Computed values

Formula & Symmetry & Case & Method & Result \\
\hline
V4Ga2N & I4_1/amd & (101)-oriented surface & DFT (r2SCAN) & surface energy γ 1.89 J/m2 \\
Y2PI2 & R-3m & - & r2SCAN+rVV10 & G-modulus 19 GPa; tensile modulus 47 GPa \\
ZrTa63N64 & Fm-3m & - & DFT (r2SCAN) & magnetic moment per atom 0.00 μB/atom \\
Fe3B2 & P4/mbm & (301)-oriented surface & DFT (r2SCAN) & surface energy γ 2.80 J/m2 \\
Ba2Zr3ReF20 & P1 & - & DFT (r2SCAN) & K_0 36 GPa \\
Sr3Zr4V(AsO4)8 & C2 & - & r2SCANh & formation energy -2.31 eV atom⁻¹ \\
Rb2NaSbSe4 & I-42m & - & r2SCAN+rVV10 & calculated bandgap energy 1.82 eV \\
Cs2HfO3 & Cmcm & - & hybrid DFT (HSE06) & calculated smallest direct band-gap energy E_g,dir 5.40 eV; calculated energy gap including spin-orbit interaction 5.35 eV; density 6.27 g/cm^3; energy relative to the most stable decomposition products -59 meV per atom \\